DFT results

Formula; System; Method; Remark; C-Hf distance in the product between the atoms that were meant to bond [Å]
a-HfO2 with 6.7 F/nm²; ligand transfer F* + In(CH3)3 → CH3* + InF(CH3)2, which hands CH3 to a top Hf atom (originally bonded to 5 F and 1 O), 1.19 nm² supercell; r2SCAN+rVV10; "one patch of a glass that a learned potential made; the ligand ends on another atom; the surface is metastable, as it has a lower form"; 3.51